{"formula": "non-crystalline ZnO-SnO₂ (molar ratio 61:39)", "xc": "DFT-r2SCAN", "remark": "a learned potential made the glass", "static dielectric constant": 13.934}
{"formula": "non-crystalline Ga₂₃Te₇₇ (at.%)", "xc": "r2SCAN+rVV10", "remark": "a learned potential made the glass", "harmonic heat capacity (500 K) [J/(g K)]": 0.216, "harmonic heat capacity (600 K) [J/(g K)]": 0.217}
{"formula": "non-crystalline SiO₂–GeO₂–CaO (62 mol% SiO₂, 29 mol% GeO₂, 9 mol% CaO)", "xc": "DFT-r2SCAN", "remark": "a learned potential made the glass", "static dielectric constant": 4.910}
{"formula": "non-crystalline Ge₄₂Te₂₂Se₁₂S₂₄ (at.%)", "xc": "r2SCAN+rVV10", "remark": "a learned potential made the glass", "density [g/cm³]": 4.407, "Young's modulus [GPa]": 24.403, "mean coordination": 2.850, "mean bond length [Å]": 2.464, "formation energy [eV/atom]": -0.105}
{"formula": "non-crystalline Ta₂O₅–TiO₂–ZrO₂–Y₂O₃ (20.1 mol% Ta₂O₅, 35.1 mol% TiO₂, 35.1 mol% ZrO₂, 9.7 mol% Y₂O₃)", "xc": "r2SCAN+rVV10", "remark": "a learned potential made the glass; this method failed its lab check; its conductivities tend to be low", "Allen-Feldman thermal conductivity (600 K) [W/(m K)]": 1.04}
{"formula": "non-crystalline Hf₀.₆Sc₀.₃Al₀.₁O₁.₀₈N₀.₄₈", "xc": "r2SCAN+rVV10", "remark": "a learned potential made the glass; this method failed its lab check; its conductivities tend to be low", "Allen-Feldman thermal conductivity (100 K) [W/(m K)]": 0.389, "Allen-Feldman thermal conductivity (150 K) [W/(m K)]": 0.548, "Allen-Feldman thermal conductivity (200 K) [W/(m K)]": 0.669, "Allen-Feldman thermal conductivity (250 K) [W/(m K)]": 0.758, "Allen-Feldman thermal conductivity (400 K) [W/(m K)]": 0.902, "Allen-Feldman thermal conductivity (500 K) [W/(m K)]": 0.947}
{"formula": "non-crystalline O₆₀Ga₄₀", "case": "point defect Nᵢ, avg. over sites", "xc": "DFT-HSE06", "remark": "this method missed its lab check; a learned potential made the glass; only 3 of 6 sites gave a value", "vertical level above valence band (charge -2 to -1) [eV]": 0.60, "vertical level below conduction band (charge -2 to -1) [eV]": 3.19}
{"formula": "amorphous As29Se53Te18", "xc": "r2SCAN+rVV10", "remark": "a learned potential made the glass; this method failed its lab check; its conductivities tend to be low", "Allen-Feldman thermal conductivity at 300 K [W/(m K)]": 0.144, "thermal diffusivity at 300 K [mm²/s]": 0.110}
{"formula": "a-Fe₄₆Ni₃₈Hf₁₆ (at.%)", "xc": "DFT-r2SCAN", "remark": "a learned potential made the glass; this method failed its lab check", "vibrational thermal conductivity at 300 K [W/(m K)]": 0.66}
{"formula": "non-crystalline SnO₂-ZnO (molar ratio 52:48)", "xc": "r2SCAN with HSE06's shift", "remark": "a learned potential made the glass", "refractive index at 633 nm": 2.058}
{"formula": "non-crystalline B₁₈H₅Si₇₇ (2.435 g/cm3)", "xc": "r2SCAN+rVV10", "remark": "a learned potential made the glass; this method failed its lab check; its conductivities tend to be low", "Allen-Feldman thermal conductivity at 300 K [W/(m K)]": 0.732, "thermal diffusivity at 300 K [mm²/s]": 0.383}
{"formula": "amorphous Ge50Si14Se21Te15", "xc": "r2SCAN+rVV10", "remark": "a learned potential made the glass; its conductivities tend to be high", "Cahill-Pohl minimum thermal conductivity at 300 K [W/(m K)]": 0.44, "Cahill-Pohl minimum thermal conductivity at high temperature [W/(m K)]": 0.46, "longitudinal speed of sound [km/s]": 3.40, "transverse speed of sound [km/s]": 1.93}
{"formula": "non-crystalline In₁₃Ge₄₇Te₄₀ (at.%)", "xc": "r2SCAN with HSE06's shift", "remark": "a learned potential made the glass", "refractive index at 1550 nm": 4.769}
{"formula": "non-crystalline C₅₈H₄₂ (1.526 g/cm3)", "xc": "r2SCAN+rVV10", "remark": "a learned potential made the glass; this method failed its lab check; its conductivities tend to be low", "Allen-Feldman thermal conductivity (100 K) [W/(m K)]": 0.318, "Allen-Feldman thermal conductivity (150 K) [W/(m K)]": 0.464, "Allen-Feldman thermal conductivity (200 K) [W/(m K)]": 0.588, "Allen-Feldman thermal conductivity (250 K) [W/(m K)]": 0.691, "Allen-Feldman thermal conductivity (400 K) [W/(m K)]": 0.911, "Allen-Feldman thermal conductivity (500 K) [W/(m K)]": 1.00}
{"formula": "amorphous Fe71B18Zr11", "xc": "DFT-r2SCAN", "remark": "a learned potential made the glass", "harmonic heat capacity (500 K) [J/(g K)]": 0.459, "harmonic heat capacity (600 K) [J/(g K)]": 0.466}
{"formula": "non-crystalline O₇₁.₄₃Ta₂₈.₅₇", "case": "point defect Clᵢ, avg. over sites", "xc": "DFT-r2SCAN", "remark": "the same calculation in HSE06 failed its lab check; a learned potential made the glass", "transition level above valence band (+1/0) [eV]": 1.68, "transition level above valence band (0/-1) [eV]": 0.82, "transition level above valence band (+1/-1) [eV]": 1.25}
{"formula": "non-crystalline SiO₂-TiO₂ (molar ratio 86:14)", "xc": "r2SCAN+rVV10", "remark": "a learned potential made the glass; the cells have voids", "harmonic heat capacity (100 K) [J/(g K)]": 0.262, "harmonic heat capacity (150 K) [J/(g K)]": 0.408, "harmonic heat capacity (200 K) [J/(g K)]": 0.530, "harmonic heat capacity (250 K) [J/(g K)]": 0.633, "harmonic heat capacity (300 K) [J/(g K)]": 0.720, "harmonic heat capacity (400 K) [J/(g K)]": 0.852}
{"formula": "non-crystalline Ge₃₃Te₄₅Se₂₂ (at.%)", "xc": "r2SCAN+rVV10", "remark": "a learned potential made the glass; its conductivities tend to be high", "Cahill-Pohl minimum thermal conductivity at 300 K [W/(m K)]": 0.27, "Cahill-Pohl minimum thermal conductivity at high temperature [W/(m K)]": 0.27, "longitudinal speed of sound [km/s]": 2.34, "transverse speed of sound [km/s]": 1.29}
{"formula": "amorphous C58H32B10 at 2.536 g/cm³", "xc": "r2SCAN+rVV10", "remark": "a learned potential made the glass; the glass is under strong stress; this method failed its lab check; its conductivities tend to be low", "Allen-Feldman thermal conductivity (100 K) [W/(m K)]": 0.431, "Allen-Feldman thermal conductivity (150 K) [W/(m K)]": 0.788, "Allen-Feldman thermal conductivity (200 K) [W/(m K)]": 1.13, "Allen-Feldman thermal conductivity (250 K) [W/(m K)]": 1.43, "Allen-Feldman thermal conductivity (400 K) [W/(m K)]": 2.08, "Allen-Feldman thermal conductivity (500 K) [W/(m K)]": 2.35}
{"formula": "amorphous Si72Y28 oxynitride with 52% N", "xc": "r2SCAN+rVV10", "remark": "a learned potential made the glass; this method failed its lab check; its conductivities tend to be low", "Allen-Feldman thermal conductivity at 300 K [W/(m K)]": 0.895, "thermal diffusivity at 300 K [mm²/s]": 0.429}
{"formula": "non-crystalline B₆₁C₂₁N₁₈ (at.%, 2.033 g/cm3)", "xc": "r2SCAN+rVV10", "remark": "a learned potential made the glass", "pressure [GPa]": -4.2}
{"formula": "non-crystalline Si₀.₅₈Y₀.₄₂O₁.₅₆N₀.₁₅", "xc": "DFT-r2SCAN", "remark": "a learned potential made the glass", "formation energy [eV/atom]": -3.105}
{"formula": "non-crystalline SnO₂–ZnO–Ga₂O₃ (45.6 mol% SnO₂, 43.3 mol% ZnO, 11.1 mol% Ga₂O₃)", "xc": "r2SCAN+rVV10", "remark": "a learned potential made the glass; this method failed its lab check; its conductivities tend to be low", "Allen-Feldman thermal conductivity at 300 K [W/(m K)]": 0.810, "thermal diffusivity at 300 K [mm²/s]": 0.313}
{"formula": "non-crystalline Ge₁₅As₁₇Sb₅Te₆₃ (at.%)", "xc": "r2SCAN+rVV10", "remark": "a learned potential made the glass; this method failed its lab check; its conductivities tend to be low", "Allen-Feldman thermal conductivity (100 K) [W/(m K)]": 0.122, "Allen-Feldman thermal conductivity (150 K) [W/(m K)]": 0.126, "Allen-Feldman thermal conductivity (200 K) [W/(m K)]": 0.128, "Allen-Feldman thermal conductivity (250 K) [W/(m K)]": 0.128, "Allen-Feldman thermal conductivity (400 K) [W/(m K)]": 0.129, "Allen-Feldman thermal conductivity (500 K) [W/(m K)]": 0.129}